Crystal; System; Functional; Remark; Result
porous organosilicate glass (SiCOH) with two methyl groups to three Si (modelled as Si27C18O45H54); reaction Si-O + H2 → Si-H + H-O of one molecule with one Si-O bond, at one 1.64 Å bond picked for a low transition state and for a low product, with the attacked Si bonded to 3 O and 1 C, and the leaving O to 2 Si at an angle of 128° to the bond; transition-state theory on r2SCAN+rVV10; "not checked against measurements; the glass is a bond-switching model; no tunnelling or back reaction"; "log₁₀ A (pre-exponential factor A in s⁻¹, with zero-point correction, 25 °C) 12.0; common logarithm of the rate constant in s⁻¹ at T = 400 °C, given a molecule neighboring the bond -6.4; log10 of the number of reactions per bond per second at 400 °C when equilibrated with the gas at 1 bar -12.4; log₁₀ A (pre-exponential factor A in s⁻¹, with zero-point correction, 400 °C) 11.8; common logarithm of the rate constant in s⁻¹ at T = 900 °C, given a molecule neighboring the bond 1.2; log10 of the number of reactions per bond per second at 900 °C when equilibrated with the gas at 1 bar -4.3"
CH2-bridged OSG (SiCOH) with CH2 at 25% of the bridging sites (modeled as Si32C16O48H32); reaction Si-C + HCl → Si-Cl + H-C of one molecule with one Si-C bond, at one 1.87 Å bond picked for a low transition state, with the attacked Si bonded to 2 O and 2 C, and the leaving C to 2 H and 2 Si at angles of 109°, 110° and 111° to the bond; transition-state theory on r2SCAN+rVV10; "not checked against measurements; the glass is a bond-switching model; no tunnelling or back reaction"; "log₁₀ A (pre-exponential factor A in s⁻¹, with zero-point correction, 25 °C) 12.8; common logarithm of the rate constant in s⁻¹ at T = 400 °C, given a molecule neighboring the bond 0.2; log10 of the number of reactions per bond per second at 400 °C when equilibrated with the gas at 1 bar -3.1; log₁₀ A (pre-exponential factor A in s⁻¹, with zero-point correction, 400 °C) 12.9; common logarithm of the rate constant in s⁻¹ at T = 900 °C, given a molecule neighboring the bond 5.6; log10 of the number of reactions per bond per second at 900 °C when equilibrated with the gas at 1 bar 1.0"
hydrogenated amorphous silicon carbonitride (SiCN:H) with 39% H (modelled as Si36N22C28H54); reaction Si-H + CH3OH → Si-OCH3 + H2 of one molecule with one Si-H bond, at one 1.49 Å bond picked as typical, with the attacked Si bonded to 1 H, 2 N and 1 C, and the leaving H to 1 Si; transition-state theory on r2SCAN+rVV10; "not checked against measurements; the glass is a bond-switching model; no tunnelling or back reaction"; "log₁₀ A (pre-exponential factor A in s⁻¹, with zero-point correction, 25 °C) 14.7; common logarithm of the rate constant in s⁻¹ at T = 400 °C, given a molecule neighboring the bond -1.5; log10 of the number of reactions per bond per second at 400 °C when equilibrated with the gas at 1 bar -6.1; log₁₀ A (pre-exponential factor A in s⁻¹, with zero-point correction, 400 °C) 13.5; common logarithm of the rate constant in s⁻¹ at T = 900 °C, given a molecule neighboring the bond 4.5; log10 of the number of reactions per bond per second at 900 °C when equilibrated with the gas at 1 bar -1.5"
H-free a-SiO_xC_y with 9 at.% C (cell composition Si42C10O64); reaction Si-C + NH3 → Si-NH2 + H-C of one molecule with one Si-C bond, at one 1.89 Å bond picked as typical, with the attacked Si bonded to 2 O and 2 C, and the leaving C to 4 Si at angles of 84°, 103° and 112° to the bond; transition-state theory on r2SCAN+rVV10; "not checked against measurements; the glass is a bond-switching model; other bonds change too; includes the molecule's move from another atom, where it may react more easily; no tunnelling or back reaction"; "log₁₀ A (pre-exponential factor A in s⁻¹, with zero-point correction, 25 °C) 15.6; common logarithm of the rate constant in s⁻¹ at T = 400 °C, given a molecule neighboring the bond -8.7; log₁₀ A (pre-exponential factor A in s⁻¹, with zero-point correction, 400 °C) 14.1; common logarithm of the rate constant in s⁻¹ at T = 900 °C, given a molecule neighboring the bond 0.6; log₁₀ A (pre-exponential factor A in s⁻¹, with zero-point correction, 900 °C) 13.6"
non-crystalline GeS2; reaction Ge-S + HF → Ge-F + H-S of one molecule with one Ge-S bond, at one 2.23 Å bond picked as typical, with the attacked Ge bonded to 4 S, and the leaving S to 2 Ge at an angle of 109° to the bond; transition-state theory on r2SCAN+rVV10; "not checked against measurements; a learned potential made the glass; no tunnelling or back reaction"; "log₁₀ A (pre-exponential factor A in s⁻¹, with zero-point correction, 25 °C) 14.3; common logarithm of the rate constant in s⁻¹ at T = 400 °C, given a molecule neighboring the bond 6.3; log10 of the number of reactions per bond per second at 400 °C when equilibrated with the gas at 1 bar -0.6; log₁₀ A (pre-exponential factor A in s⁻¹, with zero-point correction, 400 °C) 13.3; common logarithm of the rate constant in s⁻¹ at T = 900 °C, given a molecule neighboring the bond 8.9; log10 of the number of reactions per bond per second at 900 °C when equilibrated with the gas at 1 bar 2.2"
glassy SiO_x at x = 1.75 (Si40O70 structural model); reaction Si-Si + H2O → Si-OH + H-Si of one molecule with one Si-Si bond, at one 2.35 Å bond picked for a low product and as typical, with the attacked Si bonded to 3 O and 1 Si, and the leaving Si to 3 O and 1 Si at angles of 102°, 103° and 132° to the bond; transition-state theory on r2SCAN+rVV10; "not checked against measurements; the glass is a bond-switching model; other bonds change too; no tunnelling or back reaction"; log₁₀ A (pre-exponential factor A in s⁻¹, with zero-point correction, 900 °C) 11.9
fluorosilicate glass (SiOF) with 7% F (modelled as Si36F8O68); reaction Si-F + HBr → Si-Br + HF of one molecule with one Si-F bond, at one 1.58 Å bond picked as typical, with the attacked Si bonded to F at 1.58, O at 1.60, O at 1.62 and O at 1.62 Å, and the leaving F to 1 Si; transition-state theory on r2SCAN+rVV10; "not checked against measurements; the glass is a bond-switching model; no tunnelling or back reaction"; "log₁₀ A (pre-exponential factor A in s⁻¹, with zero-point correction, 25 °C) 12.0; common logarithm of the rate constant in s⁻¹ at T = 400 °C, given a molecule neighboring the bond -3.7; log10 of the number of reactions per bond per second at 400 °C when equilibrated with the gas at 1 bar -7.1; log₁₀ A (pre-exponential factor A in s⁻¹, with zero-point correction, 400 °C) 11.5; common logarithm of the rate constant in s⁻¹ at T = 900 °C, given a molecule neighboring the bond 2.6; log10 of the number of reactions per bond per second at 900 °C when equilibrated with the gas at 1 bar -1.7"
amorphous hydrogenated silicon carbide (a-SiC:H) containing 42 at.% hydrogen (Si40C44H60 model); reaction Si-C + H2 → Si-H + H-C of one molecule with one Si-C bond, at one 1.88 Å bond picked as typical, with the attacked Si bonded to 4 C, and the leaving C to 2 H and 2 Si at angles of 107°, 108° and 111° to the bond; transition-state theory on r2SCAN+rVV10; "not checked against measurements; the glass is a bond-switching model; other bonds change too; no tunnelling or back reaction"; "log₁₀ A (pre-exponential factor A in s⁻¹, with zero-point correction, 25 °C) 9.6; common logarithm of the rate constant in s⁻¹ at T = 400 °C, given a molecule neighboring the bond -11.6; log10 of the number of reactions per bond per second at 400 °C when equilibrated with the gas at 1 bar -14.4; log₁₀ A (pre-exponential factor A in s⁻¹, with zero-point correction, 400 °C) 9.6; common logarithm of the rate constant in s⁻¹ at T = 900 °C, given a molecule neighboring the bond -2.8; log10 of the number of reactions per bond per second at 900 °C when equilibrated with the gas at 1 bar -5.5"
hydrogenated amorphous silicon nitride (SiN:H) with 20% H (modelled as Si44N62H26); reaction Si-H + NH3 → Si-NH2 + H2 of one molecule with one Si-H bond, at one 1.48 Å bond picked as typical, with the attacked Si bonded to H at 1.48, N at 1.71, N at 1.75 and N at 1.75 Å, and the leaving H to 1 Si; transition-state theory on r2SCAN+rVV10; "not checked against measurements; the glass is a bond-switching model; the highest of 2 saddles; rough, as the saddle's unstable mode wasn't resolved; no tunnelling or back reaction"; log₁₀ A (pre-exponential factor A in s⁻¹, with zero-point correction, 900 °C) 11.6
SiOCN (amorphous, 11 at% H, model formula Si40O40N18C10H14); reaction Si-N + HF → Si-F + H-N of one molecule with one Si-N bond, at one 1.72 Å bond picked as typical, with the attacked Si bonded to 2 O and 2 N, and the leaving N to 3 Si at angles of 118° and 118° to the bond; transition-state theory on r2SCAN+rVV10; "not checked against measurements; the glass is a bond-switching model; other bonds change too; the highest of 2 saddles; rough, as the saddle's unstable mode wasn't resolved; the attacked bond doesn't fully break; no tunnelling or back reaction"; "log₁₀ A (pre-exponential factor A in s⁻¹, with zero-point correction, 25 °C) 11.3; common logarithm of the rate constant in s⁻¹ at T = 400 °C, given a molecule neighboring the bond -0.6; log10 of the number of reactions per bond per second at 400 °C when equilibrated with the gas at 1 bar -5.6; log₁₀ A (pre-exponential factor A in s⁻¹, with zero-point correction, 400 °C) 11.7; common logarithm of the rate constant in s⁻¹ at T = 900 °C, given a molecule neighboring the bond 4.7; log10 of the number of reactions per bond per second at 900 °C when equilibrated with the gas at 1 bar -1.1"
low-density a-SiO2; reaction Si-O + H2O → Si-OH + H-O of one molecule with one Si-O bond, at one 1.63 Å bond picked for a low transition state, with the attacked Si bonded to 4 O, and the leaving O to 2 Si at an angle of 125° to the bond; transition-state theory on r2SCAN+rVV10; "not checked against measurements; the glass is a bond-switching model; no tunnelling or back reaction"; "log₁₀ A (pre-exponential factor A in s⁻¹, with zero-point correction, 25 °C) 14.6; common logarithm of the rate constant in s⁻¹ at T = 400 °C, given a molecule neighboring the bond 6.4; log10 of the number of reactions per bond per second at 400 °C when equilibrated with the gas at 1 bar 2.1; log₁₀ A (pre-exponential factor A in s⁻¹, with zero-point correction, 400 °C) 13.5; common logarithm of the rate constant in s⁻¹ at T = 900 °C, given a molecule neighboring the bond 9.1; log10 of the number of reactions per bond per second at 900 °C when equilibrated with the gas at 1 bar 3.5"
hydrogenated silicon-rich silicon nitride (SRN, a-SiN:H, H atomic fraction 13%) represented by Si52N56H16; reaction Si-N + HF → Si-F + H-N of one molecule with one Si-N bond, at one 1.71 Å bond picked as typical, with the attacked Si bonded to 1 H and 3 N, and the leaving N to 3 Si at angles of 115° and 118° to the bond; transition-state theory on r2SCAN+rVV10; "not checked against measurements; the glass is a bond-switching model; rough, as the saddle's unstable mode wasn't resolved; the attacked bond doesn't fully break; no tunnelling or back reaction"; log₁₀ A (pre-exponential factor A in s⁻¹, with zero-point correction, 900 °C) 12.3
amorphous SiOₓ with x = 1.5 (modelled as Si44O66); reaction Si-O + HF → Si-F + H-O of one molecule with one Si-O bond, at one 1.63 Å bond picked as typical, with the attacked Si bonded to 3 O and 1 Si, and the leaving O to 2 Si at an angle of 146° to the bond; transition-state theory on r2SCAN+rVV10; "not checked against measurements; the glass is a bond-switching model; no tunnelling or back reaction"; "log₁₀ A (pre-exponential factor A in s⁻¹, with zero-point correction, 25 °C) 12.2; common logarithm of the rate constant in s⁻¹ at T = 400 °C, given a molecule neighboring the bond 0.7; log10 of the number of reactions per bond per second at 400 °C when equilibrated with the gas at 1 bar -2.8; log₁₀ A (pre-exponential factor A in s⁻¹, with zero-point correction, 400 °C) 11.7; common logarithm of the rate constant in s⁻¹ at T = 900 °C, given a molecule neighboring the bond 5.2; log10 of the number of reactions per bond per second at 900 °C when equilibrated with the gas at 1 bar 0.7"
amorphous SiBCN with 8% H (modelled as Si28B24N54C8H10); reaction Si-N + H2O → Si-OH + H-N of one molecule with one Si-N bond, at one 1.71 Å bond picked as typical, with the attacked Si bonded to 3 N and 1 C, and the leaving N to 1 H and 2 Si at angles of 114° and 128° to the bond; transition-state theory on r2SCAN+rVV10; "not checked against measurements; the glass is a bond-switching model; the attacked bond doesn't fully break; no tunnelling or back reaction"; "log₁₀ A (pre-exponential factor A in s⁻¹, with zero-point correction, 25 °C) 12.7; log₁₀ A (pre-exponential factor A in s⁻¹, with zero-point correction, 400 °C) 11.9; log₁₀ A (pre-exponential factor A in s⁻¹, with zero-point correction, 900 °C) 11.6"
non-crystalline TiO2; reaction Ti-O + NH3 → Ti-NH2 + H-O of one molecule with one Ti-O bond, at one 1.79 Å bond picked for a low product, with the attacked Ti bonded to 5 O, and the leaving O to 2 Ti at an angle of 138° to the bond; transition-state theory on r2SCAN+rVV10; "not checked against measurements; a learned potential made the glass; other bonds change too; the attacked bond doesn't fully break; no tunnelling or back reaction"; "log₁₀ A (pre-exponential factor A in s⁻¹, with zero-point correction, 25 °C) 15.5; log₁₀ A (pre-exponential factor A in s⁻¹, with zero-point correction, 400 °C) 14.0; log₁₀ A (pre-exponential factor A in s⁻¹, with zero-point correction, 900 °C) 13.6"
OSG network (SiCOH) of composition Si22C22O33H66 with as many CH3 groups as silicon atoms; reaction Si-CH3 + HCl → Si-Cl + CH4 of one molecule with one Si-CH3 bond, at one 1.84 Å bond picked as typical, with the attacked Si bonded to 3 O and 1 C, and the leaving C to 3 H and 1 Si at angles of 111°, 111° and 111° to the bond; transition-state theory on r2SCAN+rVV10; "not checked against measurements; the glass is a bond-switching model; no tunnelling or back reaction"; log₁₀ A (pre-exponential factor A in s⁻¹, with zero-point correction, 900 °C) 12.0
Si30B8O72 model of borosilicate glass with four B for every 15 Si; reaction B-O + HF → B-F + H-O of one molecule with one B-O bond, at one 1.37 Å bond picked for a low transition state, with the attacked B bonded to 3 O, and the leaving O to 1 B and 1 Si at an angle of 124° to the bond; transition-state theory on r2SCAN+rVV10; "not checked against measurements; the glass is a bond-switching model; no tunnelling or back reaction"; "log₁₀ A (pre-exponential factor A in s⁻¹, with zero-point correction, 25 °C) 13.7; common logarithm of the rate constant in s⁻¹ at T = 400 °C, given a molecule neighboring the bond 6.2; log10 of the number of reactions per bond per second at 400 °C when equilibrated with the gas at 1 bar 3.5; log₁₀ A (pre-exponential factor A in s⁻¹, with zero-point correction, 400 °C) 12.8; common logarithm of the rate constant in s⁻¹ at T = 900 °C, given a molecule neighboring the bond 8.8; log10 of the number of reactions per bond per second at 900 °C when equilibrated with the gas at 1 bar 4.4"
non-crystalline Si2N2O; reaction Si-O + H2 → Si-H + H-O of one molecule with one Si-O bond, at one 1.63 Å bond picked for a low transition state, with the attacked Si bonded to 3 O and 1 N, and the leaving O to 2 Si at an angle of 120° to the bond; transition-state theory on r2SCAN+rVV10; "not checked against measurements; a learned potential made the glass; the attacked bond doesn't fully break; no tunnelling or back reaction"; "log₁₀ A (pre-exponential factor A in s⁻¹, with zero-point correction, 25 °C) 11.7; common logarithm of the rate constant in s⁻¹ at T = 400 °C, given a molecule neighboring the bond -1.2; log10 of the number of reactions per bond per second at 400 °C when equilibrated with the gas at 1 bar -5.5; log₁₀ A (pre-exponential factor A in s⁻¹, with zero-point correction, 400 °C) 11.5; common logarithm of the rate constant in s⁻¹ at T = 900 °C, given a molecule neighboring the bond 4.1; log10 of the number of reactions per bond per second at 900 °C when equilibrated with the gas at 1 bar -0.3"
non-crystalline Ta2O5; reaction Ta-O + H2 → Ta-H + H-O of one molecule with one Ta-O bond, at one 1.92 Å bond picked for a low transition state, with the attacked Ta bonded to 5 O, and the leaving O to 2 Ta at an angle of 132° to the bond; transition-state theory on r2SCAN+rVV10; "not checked against measurements; a learned potential made the glass; reducing the cations instead may be far more favourable; the attacked bond doesn't fully break; no tunnelling or back reaction"; "log₁₀ A (pre-exponential factor A in s⁻¹, with zero-point correction, 25 °C) 13.1; log₁₀ A (pre-exponential factor A in s⁻¹, with zero-point correction, 400 °C) 12.7; log₁₀ A (pre-exponential factor A in s⁻¹, with zero-point correction, 900 °C) 12.5"
glassy phosphosilicate network of composition Si32P4O74 with 0.125 P atoms per Si; reaction Si-O + H2O → Si-OH + H-O of one molecule with one Si-O bond, at one 1.62 Å bond picked as typical, with the attacked Si bonded to 4 O, and the leaving O to 2 Si at an angle of 137° to the bond; transition-state theory on r2SCAN+rVV10; "not checked against measurements; the glass is a bond-switching model; no tunnelling or back reaction"; "log₁₀ A (pre-exponential factor A in s⁻¹, with zero-point correction, 25 °C) 14.3; common logarithm of the rate constant in s⁻¹ at T = 400 °C, given a molecule neighboring the bond -0.6; log₁₀ A (pre-exponential factor A in s⁻¹, with zero-point correction, 400 °C) 13.2; common logarithm of the rate constant in s⁻¹ at T = 900 °C, given a molecule neighboring the bond 4.9; log₁₀ A (pre-exponential factor A in s⁻¹, with zero-point correction, 900 °C) 12.8"
Si30C10O55H30 model of organosilicate glass (SiCOH) with a methyl-to-silicon ratio of 1:3; reaction Si-CH3 + H2O → Si-OH + CH4 of one molecule with one Si-CH3 bond, at one 1.83 Å bond picked for a low transition state, with the attacked Si bonded to 3 O and 1 C, and the leaving C to 3 H and 1 Si at angles of 109°, 111° and 113° to the bond; transition-state theory on r2SCAN+rVV10; "not checked against measurements; the glass is a bond-switching model; no tunnelling or back reaction"; "log₁₀ A (pre-exponential factor A in s⁻¹, with zero-point correction, 25 °C) 13.0; common logarithm of the rate constant in s⁻¹ at T = 400 °C, given a molecule neighboring the bond -1.5; log10 of the number of reactions per bond per second at 400 °C when equilibrated with the gas at 1 bar -5.6; log₁₀ A (pre-exponential factor A in s⁻¹, with zero-point correction, 400 °C) 11.7; common logarithm of the rate constant in s⁻¹ at T = 900 °C, given a molecule neighboring the bond 3.7; log10 of the number of reactions per bond per second at 900 °C when equilibrated with the gas at 1 bar -1.1"
SiO2 (amorphous, Si:OH = 6:1, model formula Si36O75H6); reaction Si-O + HCl → Si-Cl + H-O of one molecule with one Si-O bond, at one 1.61 Å bond picked for a low transition state, with the attacked Si bonded to 4 O, and the leaving O to 2 Si at an angle of 140° to the bond; transition-state theory on r2SCAN+rVV10; "not checked against measurements; the glass is a bond-switching model; the highest of 2 saddles; rough, as the saddle's unstable mode wasn't resolved; a higher saddle may lie on the way; no tunnelling or back reaction"; log₁₀ A (pre-exponential factor A in s⁻¹, with zero-point correction, 900 °C) 10.7
non-crystalline Si4O5N2; reaction Si-N + HF → Si-F + H-N of one molecule with one Si-N bond, at one 1.71 Å bond picked as typical, with the attacked Si bonded to 1 O and 3 N, and the leaving N to 3 Si at angles of 113° and 119° to the bond; transition-state theory on r2SCAN+rVV10; "not checked against measurements; a learned potential made the glass; the attacked bond doesn't fully break; no tunnelling or back reaction"; "log₁₀ A (pre-exponential factor A in s⁻¹, with zero-point correction, 25 °C) 13.4; common logarithm of the rate constant in s⁻¹ at T = 400 °C, given a molecule neighboring the bond 1.0; log10 of the number of reactions per bond per second at 400 °C when equilibrated with the gas at 1 bar -2.1; log₁₀ A (pre-exponential factor A in s⁻¹, with zero-point correction, 400 °C) 12.6; common logarithm of the rate constant in s⁻¹ at T = 900 °C, given a molecule neighboring the bond 5.7; log10 of the number of reactions per bond per second at 900 °C when equilibrated with the gas at 1 bar 1.2"
non-crystalline MgSiO3; reaction Mg-O + HF → Mg-F + H-O of one molecule with one Mg-O bond, at one 3.05 Å bond picked as typical, with the attacked Mg bonded to 5 O, and the leaving O to 2 Si at angles of 77° and 149° to the bond; transition-state theory on r2SCAN+rVV10; "not checked against measurements; a learned potential made the glass; other bonds change too; the attacked bond doesn't fully break; no tunnelling or back reaction"; "log₁₀ A (pre-exponential factor A in s⁻¹, with zero-point correction, 25 °C) 12.6; log₁₀ A (pre-exponential factor A in s⁻¹, with zero-point correction, 400 °C) 12.9; log₁₀ A (pre-exponential factor A in s⁻¹, with zero-point correction, 900 °C) 13.1"